Crystal	Symmetry	System	Theory	Remark	Result
GeSi8C	Imm2, orthorhombic	arsenic substituting for silicon (AsSi) (site 5 of 8), 1 in 40	OFR2	doubtful: it includes the strain energy of another functional's geometry	substitution energy E_sub 0.36 eV
Mo2SSe3	P3m1, trigonal	neutral selenium on the sulfur site (SeS), 24-atom cell, from the pure elements	r²SCAN+D3(BJ)	-	formation enthalpy 0.40 eV
Cu2Al3 intermetallic	P-3m1, trigonal	iron substituting for copper (FeCu), 1 in 12	LAK	-	DOS within ~0.4 eV of EF 0.243 states/eV per atom
zinc tantalum oxide (Zn3Ta2O8)	C2/c, monoclinic	scandium substituting for zinc (ScZn) (site 2 of 2), 1 in 6	v2-sregTM	-	total spin magnetic moment of the cell 1 μB; highest spin moment of any atom 0.373 μB